DFT results

When SrPd4SbP2 (P4/mmm, no. 123) is calculated with r²SCAN, the P–P nearest-neighbor distance is 2.27 Å, the first-neighbor distance r(Pd–P) is 2.48 Å, the first-neighbor distance r(Pd–Sb) is 2.69 Å and the first-neighbor distance r(Sr–Pd) is 3.19 Å.
When HfCuB (Cmcm) is calculated with r²SCAN, the ε2^inter(0.5 eV) is 13, the ε2^inter(0.75 eV) is 12, the ε2^inter(1 eV) is 12, the ε2^inter(1.25 eV) is 12, the ε2^inter(1.5 eV) is 19 and the ε2^inter(2 eV) is 19.